DFT results

Calculations on C on O's site next to interstitial H in monoclinic HfO2 (space group P21/c) (on the O site with 4 Hf neighbours at a mean 2.20 Å, net spin 1 μB at charge 0 and 0 μB at charge -1, in a metastable form at charge 0) with HSE06 + one-dimensional multiphonon theory (remark: one charge is never the lowest (negative U); the host also self-traps holes; other routes probably dominate; such values missed their lab check badly, and real capture can be far faster) yield a σp(T = 300 K) for direct multiphonon capture of a hole at a defect of charge -1 of 6.3e-20 cm², a σp(T = 150 K) for direct multiphonon capture of a hole at a defect of charge -1 of 1.5e-20 cm², a σp(T = 450 K) for direct multiphonon capture of a hole at a defect of charge -1 of 3.8e-19 cm², a hole capture coefficient Cp at 300 K by direct multiphonon capture, initial charge state -1 of 4.2e-13 cm³/s and an activation energy of the hole capture cross section near 300 K for charge state -1 of 0.09 eV.